revPBE+D3 gives half-Heusler GdPdBi a polycrystalline shear modulus G of 40.9 GPa, an orientation-averaged Young's modulus of 106 GPa, a polycrystalline Poisson's ratio ν of 0.296, a C11 of 142 GPa, a C12 of 58.9 GPa and a C13 of 58.9 GPa. In experiments on it, the Young's modulus is 102 GPa (half-Heusler, polycrystal, PEM).